First-principles data

PBE0-D3(BJ)/SMD//B3LYP-D4 gives the formation of H2SO4 and GeH2(OH)(GeH3) from S(O)2(OH)(OOH) and GeH3(GeH3) in aqueous solution (undissociated molecules at 1 mol/L in pure water, no explicit solvent) (remark: checked against only a few measurements) a ΔrG(25 °C) of -370.7 kJ/mol.

LC-ωPBE-D3(BJ)/SMD//B3LYP-D4 predicts that the aqueous reaction SiF3(CH2F) + H2O → CH3F + SiF3(OH) (undissociated molecules at 1 mol/L in pure water, no explicit solvent) (remark: checked against only a few measurements) has a ΔrG(25 °C) of -118.1 kJ/mol.

r2SCAN-D4/SMD//B3LYP-D4 predicts that the aqueous reaction H2O + Ge(GeH3)2(OGeH3)2 → GeH4 + Ge(OH)(GeH3)(OGeH3)2 (undissociated molecules at 1 mol/L in pure water, no explicit solvent) (remark: checked against only a few measurements) has a ΔrG(25 °C) of -25.4 kJ/mol.

LC-ωPBE-D3(BJ)/SMD//B3LYP-D4 predicts that the formation of H2SO4 and SiH3(OH) from S(O)2(OH)(OOH) and SiH4 in aqueous solution (undissociated molecules at 1 mol/L in pure water, no explicit solvent) (remark: checked against only a few measurements) has a ΔrG(25 °C) of -438.7 kJ/mol.

ωB97M-V/C-PCM//B3LYP-D4 predicts that the formation of HCl and Si(OH)3(SiH3) from HOCl and SiH(OH)2(SiH3) in aqueous solution (undissociated molecules at 1 mol/L in pure water, no explicit solvent) (remark: checked against only a few measurements) has a ΔrG(25 °C) of -364.1 kJ/mol.

DLPNO-CCSD(T)/CBS//B3LYP-D4 plus ωB97M-V/SMD solvation gives the formation of H2O and GeF(SiH3)3 from HF and Ge(OH)(SiH3)3 in aqueous solution (undissociated molecules at 1 mol/L in pure water, no explicit solvent) (remark: checked against only a few measurements; the continuum hydrates HF too weakly) a ΔrG(25 °C) of -27.2 kJ/mol.

ωB97M-V/SMD//B3LYP-D4 gives the aqueous reaction HCl + Al(OH)2(AsH2)(H2O) → AsH3 + AlCl(OH)2(H2O) (undissociated molecules at 1 mol/L in pure water, no explicit solvent) (remark: checked against only a few measurements) a ΔrG(25 °C) of -123.7 kJ/mol and an electronic energy change of the reaction of -121.5 kJ/mol.

LC-ωPBE-D3(BJ)/SMD//B3LYP-D4 gives the aqueous conversion of Si(OH)(CH3)(OSiH3)2 and H3PO4 into CH4 and Si(OH)(OSiH3)2(OP(O)(OH)2) (undissociated molecules at 1 mol/L in pure water, no explicit solvent) (remark: checked against only a few measurements) a ΔrG(25 °C) of -91.6 kJ/mol.

PBE0-D3(BJ)/SMD//B3LYP-D4 gives the formation of HfF3Cl and Hf(OH)4 from HCl and Hf(OH)3(OHfF3) in aqueous solution (undissociated molecules at 1 mol/L in pure water, no explicit solvent) (remark: checked against only a few measurements) a ΔrG(25 °C) of -5.7 kJ/mol.

r2SCAN-D4/SMD//B3LYP-D4 gives the aqueous reaction H2O + H16GeO2Si9 (SMILES O[Si]1(O)[SiH]2[SiH2][SiH]3[SiH2][SiH]([SiH2]2)[SiH2][GeH]1[SiH2]3) → H18GeO3Si9 (SMILES O[Si](O)(O)[SiH]1[SiH2][SiH]2[SiH2][GeH2][SiH2][SiH]([SiH2]2)[SiH2]1) (undissociated molecules at 1 mol/L in pure water, no explicit solvent) (remark: checked against only a few measurements) a ΔrG(25 °C) of -57.5 kJ/mol.

DLPNO-CCSD(T)/CBS//B3LYP-D4 plus ωB97M-V/SMD solvation predicts that the formation of CH4 and SiF2(OH)(ONH2) from SiF2(OH)(CH3) and NH2OH in aqueous solution (undissociated molecules at 1 mol/L in pure water, no explicit solvent) (remark: checked against only a few measurements) has a ΔrG(25 °C) of -73.2 kJ/mol.

r2SCAN-D4/SMD//B3LYP-D4 gives the formation of Si(OH)2(NH2)(OOH) and SiH3(OH) from Si(OH)2(NH2)(OSiH3) and H2O2 in aqueous solution (undissociated molecules at 1 mol/L in pure water, no explicit solvent) (remark: checked against only a few measurements) a ΔrG(25 °C) of 21.9 kJ/mol.

PBE0-D3(BJ)/SMD//B3LYP-D4 predicts that the solution-phase reaction H2O + Ga(OH)2(NHGaF2(H2O))(H2O) → Ga(OH)2(NH2)(H2O) + GaF2(OH)(H2O) (H2O solvent) (undissociated molecules at 1 mol/L in pure water, no explicit solvent) (remark: checked against only a few measurements) has a ΔrG(25 °C) of 3.1 kJ/mol.

r2SCAN-D4/SMD//B3LYP-D4 predicts that the aqueous reaction CH3C(O)OOH + SiH3(OH) → CH3COOH + SiH2(OH)2 (undissociated molecules at 1 mol/L in pure water, no explicit solvent) (remark: checked against only a few measurements) has a ΔrG(25 °C) of -432.1 kJ/mol.

r2SCAN-D4/SMD//B3LYP-D4 predicts that the formation of SnCl(OH) and Sn(OH)2 from HCl and Sn(OH)(OSnOH) in aqueous solution (undissociated molecules at 1 mol/L in pure water, no explicit solvent) (remark: checked against only a few measurements) has a ΔrG(25 °C) of -77.8 kJ/mol.

ωB97M-V/SMD//B3LYP-D4 predicts that the solution-phase reaction H2O + Al(OH)2(NHAlF2(H2O))(H2O) → Al(OH)2(NH2)(H2O) + AlF2(OH)(H2O) (H2O solvent) (undissociated molecules at 1 mol/L in pure water, no explicit solvent) (remark: checked against only a few measurements) has a ΔrG(25 °C) of -31.4 kJ/mol and an electronic energy change of the reaction of -9.1 kJ/mol.

DLPNO-CCSD(T)/CBS//B3LYP-D4 plus ωB97M-V/SMD solvation predicts that the formation of SnF4 and Sn(OH)3(NH2) from HF and Sn(OH)3(NHSnF3) in aqueous solution (undissociated molecules at 1 mol/L in pure water, no explicit solvent) (remark: checked against only a few measurements; the continuum hydrates HF too weakly) has a ΔrG(25 °C) of -1.8 kJ/mol.

ωB97M-V/SMD//B3LYP-D4 predicts that the ZrF3(OSi(OH)3) → ZrF3(OP(O)(OH)2) step in water (H3PO4 consumed, Si(OH)4 produced) (undissociated molecules at 1 mol/L in pure water, no explicit solvent) (remark: checked against only a few measurements) has a ΔrG(25 °C) of -4.8 kJ/mol and an electronic energy change of the reaction of -0.7 kJ/mol.

ωB97M-V/SMD//B3LYP-D4 gives the aqueous reaction H2O2 + Al(OH)2(NHAlF2(H2O))(H2O) → AlF2(OOH)(H2O) + Al(OH)2(NH2)(H2O) (undissociated molecules at 1 mol/L in pure water, no explicit solvent) (remark: checked against only a few measurements) a ΔrG(25 °C) of -11.8 kJ/mol and an electronic energy change of the reaction of -2.8 kJ/mol.

DLPNO-CCSD(T)/CBS//B3LYP-D4 plus ωB97M-V/SMD solvation predicts that Si(CH3)3(OSi(OH)3) + HF → Si(OH)(CH3)3 + SiF(OH)3 (in water) (undissociated molecules at 1 mol/L in pure water, no explicit solvent) (remark: checked against only a few measurements; the continuum hydrates HF too weakly) has a ΔrG(25 °C) of -28.3 kJ/mol.

LC-ωPBE-D3(BJ)/SMD//B3LYP-D4 predicts that HF + Si(OH)3(Ge(GeH3)3) → SiF(OH)3 + GeH(GeH3)3 (in water) (undissociated molecules at 1 mol/L in pure water, no explicit solvent) (remark: checked against only a few measurements; the continuum hydrates HF too weakly) has a ΔrG(25 °C) of -122.0 kJ/mol.

DLPNO-CCSD(T)/CBS//B3LYP-D4 plus ωB97M-V/SMD solvation gives Si(OH)2(NH2)(N(SiH3)2) + H2O2 → Si(OH)2(NH2)(OOH) + SiH3(NHSiH3) (in water) (undissociated molecules at 1 mol/L in pure water, no explicit solvent) (remark: checked against only a few measurements) a ΔrG(25 °C) of -20.1 kJ/mol.

ωB97M-V/C-PCM//B3LYP-D4 gives the Si(OH)3(N(SiH3)2) → Si(OH)3(OC(O)(CH3)) step in water (CH3COOH consumed, SiH3(NHSiH3) produced) (undissociated molecules at 1 mol/L in pure water, no explicit solvent) (remark: checked against only a few measurements) a ΔrG(25 °C) of -18.8 kJ/mol.

r2SCAN-D4/SMD//B3LYP-D4 gives the aqueous conversion of SiF3(NHBH2) and H3PO4 into BH2(NH2) and SiF3(OP(O)(OH)2) (undissociated molecules at 1 mol/L in pure water, no explicit solvent) (remark: checked against only a few measurements) a ΔrG(25 °C) of -34.2 kJ/mol.

DLPNO-CCSD(T)/CBS//B3LYP-D4 plus ωB97M-V/SMD solvation gives the reaction H3PO4 + Zr(OH)3(OZrF2(OH)) → ZrF2(OH)(OP(O)(OH)2) + Zr(OH)4 in aqueous solution (undissociated molecules at 1 mol/L in pure water, no explicit solvent) (remark: checked against only a few measurements) a ΔrG(25 °C) of -6.4 kJ/mol.

LC-ωPBE-D3(BJ)/SMD//B3LYP-D4 gives the aqueous reaction H2O2 + SiH3(OH) → H2O + SiH2(OH)2 (undissociated molecules at 1 mol/L in pure water, no explicit solvent) (remark: checked against only a few measurements) a ΔrG(25 °C) of -441.7 kJ/mol.

r2SCAN-D4/SMD//B3LYP-D4 predicts that HF + ZrF3(OSi(OH)3) → Si(OH)4 + ZrF4 (in water) (undissociated molecules at 1 mol/L in pure water, no explicit solvent) (remark: checked against only a few measurements; the continuum hydrates HF too weakly) has a ΔrG(25 °C) of -42.7 kJ/mol.

LC-ωPBE-D3(BJ)/SMD//B3LYP-D4 gives the formation of CH3COOH and SiH(OH)2(GeH3) from CH3C(O)OOH and SiH2(OH)(GeH3) in aqueous solution (undissociated molecules at 1 mol/L in pure water, no explicit solvent) (remark: checked against only a few measurements) a ΔrG(25 °C) of -442.4 kJ/mol.

LC-ωPBE-D3(BJ)/SMD//B3LYP-D4 gives the formation of HfF3(OOH) and Hf(OH)3(NH2) from H2O2 and Hf(OH)3(NHHfF3) in aqueous solution (undissociated molecules at 1 mol/L in pure water, no explicit solvent) (remark: checked against only a few measurements) a ΔrG(25 °C) of -54.0 kJ/mol.

LC-ωPBE-D3(BJ)/SMD//B3LYP-D4 predicts that the formation of AlFCl2(H2O) and SbH3 from HF and AlCl2(SbH2)(H2O) in aqueous solution (undissociated molecules at 1 mol/L in pure water, no explicit solvent) (remark: checked against only a few measurements; the continuum hydrates HF too weakly) has a ΔrG(25 °C) of -127.0 kJ/mol.

LC-ωPBE-D3(BJ)/SMD//B3LYP-D4 predicts that HF + Ga(NH2)2(NH3)(NHGa(NH2)2(NH3)) → GaF(NH2)2(NH3) + Ga(NH2)3(NH3) (in water) (undissociated molecules at 1 mol/L in pure water, no explicit solvent) (remark: checked against only a few measurements; the continuum hydrates HF too weakly) has a ΔrG(25 °C) of -71.4 kJ/mol.

ωB97M-V/SMD//B3LYP-D4 gives the formation of H2SO4 and Ge(OH)3(OSiH3) from S(O)2(OH)(OOH) and Ge(OH)3(SiH3) in aqueous solution (undissociated molecules at 1 mol/L in pure water, no explicit solvent) (remark: checked against only a few measurements) a ΔrG(25 °C) of -467.0 kJ/mol and an electronic energy change of the reaction of -469.7 kJ/mol.